Cl/Si(100)-(2×1) at one Cl per dimer atom, reaction SiCl4 → SiCl3* + Cl* (opening one of the surface's Si-Si bonds), 1.18 nm² surface unit cell by r2SCAN+rVV10 => Si-Si separation at the saddle point (bond formed in the reaction) 2.92 Å, dTS(Cl–Si) of the bond formed in the reaction 2.42 Å, dTS(Si–Cl) of the bond cleaved in the reaction 2.17 Å, interatomic Si–Si distance at the TS for a bond that breaks 3.39 Å, lower bound on the imaginary frequency of the transition state 178 1/cm, zero-point vibrational energy (ZPVE) correction to the transition-state energy vs separated reactants -0.02 eV
otherwise H-passivated 4H-SiC(0001), reaction SiCl3CH3(g) → SiCl2CH3* + Cl* (dissociative adsorption) at two neighbouring top atoms (bare Si and bare Si), surface cell area 0.98 nm² by r2SCAN+rVV10 => TS distance between the two Si atoms that become bonded 3.71 Å, d(Cl–Si) at the TS (bond formed) 2.41 Å, d(Si–Cl) at the TS (bond cleaved) 2.17 Å, lower bound on the imaginary frequency of the transition state 52 1/cm